{"compound": "amorphous indium gallium zinc oxide with an atomic ratio of In:Ga:Zn = 10:1:1", "system": "In atom (with a share of the trapped electrons; neighbours O at 2.09, 2.16, 2.33 and 2.50 Å; nearest metal In at 2.88 Å; 5.89 Å from the defect) at interstitial H (charge -1; as a hydroxyl; nearest metals In at 2.4 Å, In at 2.7 Å, In at 2.8 Å, Ga at 2.9 Å and In at 3.4 Å)", "method": "HSE06 on r²SCAN geometries", "remark": "such values missed their lab check, which had only other elements; a learned potential made the glass; the structure isn't a minimum in HSE06; it may ionize in a larger cell; metals trap two of the electrons, and in HSE06 such forms are almost never as stable as charge +1; includes a lasting rearrangement of the glass; the sign means little, as η is near 1", "QCC C_Q for In-115 [MHz]": 341, "quadrupole asymmetry parameter η": 0.94}
{"compound": "H-terminated 2×1 diamond(100) surface (one H per dimer atom) carrying 3.0 adsorbed HCl per nm²", "system": "in-plane supercell area: 1.01 nm2", "method": "r²SCAN+rVV10", "remark": "a rebuilt layer, which a real surface needn't reach", "Q_Bader (mean, before modification) of surface C that ends up bonded to 1 added Cl [e]": 0.01, "⟨q_Bader⟩ after modification, surface C coordinated by 1 added Cl [e]": 0.08, "mean d(C–C) of intact back bonds, pre-modification, surface C receiving 1 added Cl [Å]": 1.566, "avg. C-C back bond length, modified surface, intact bonds, surface C with 1 added Cl [Å]": 1.572}
{"compound": "GaN", "system": "ruthenium dopant on a gallium site (RuGa), charge 0, spin 1/2, about Cs symmetry, nucleus: Ga with 4 N at 1.93 to 1.96 Å, 6.39 Å from the atom with the most spin, mean of 2 alike", "method": "PBEsol on HSE06 geometries", "⁶⁹Ga quadrupolar coupling constant CQ [MHz]": 3.58, "integrated spin magnetization in the atom's Voronoi volume [electrons]": 0.003}
{"compound": "Na2Si2O5 (amorphous)", "system": "reaction Na-O + HF → Na-F + H-O of one molecule with one Na-O bond, at one 2.2 Å bond picked for a low transition state and for a low product, with the attacked Na bonded to 3 O, and the leaving O to 1 Si and 2 Na at angles of 87° and 145° to the bond, before the molecule comes", "method": "r²SCAN+rVV10", "remark": "a learned potential made the glass", "Bader charge on the attacked Na atom [e]": 0.89, "atoms-in-molecules (AIM) net charge of the leaving oxygen [e]": -1.62}